La2CoAl4Ge2 [I4/mmm, no. 139] by DFT-r2SCAN -> mean atoms-in-molecules (AIM) basin volume for La 24.1 Å^3, mean atoms-in-molecules (AIM) basin volume for Co 31.1 Å^3, mean atoms-in-molecules (AIM) basin volume for Al 10.1 Å^3, mean atoms-in-molecules (AIM) basin volume for Ge 30.6 Å^3
Li3Cu4NiO8 [C2/m, no. 12] by r2SCAN+U -> mean atoms-in-molecules (AIM) basin volume for Li 3.0 Å^3, mean atoms-in-molecules (AIM) basin volume for Cu 8.7 Å^3, mean atoms-in-molecules (AIM) basin volume for Ni 7.5 Å^3, mean atoms-in-molecules (AIM) basin volume for O 11.7 Å^3
Ni3Te2 [C2/m] by r2SCAN+rVV10 -> mean atoms-in-molecules (AIM) basin volume for Ni 11.7 Å^3, mean atoms-in-molecules (AIM) basin volume for Te 27.5 Å^3
V12Ga3Ge [Pmmm] by DFT-r2SCAN -> mean atoms-in-molecules (AIM) basin volume for V 12.1 Å^3, mean atoms-in-molecules (AIM) basin volume for Ga 17.0 Å^3, mean atoms-in-molecules (AIM) basin volume for Ge 18.3 Å^3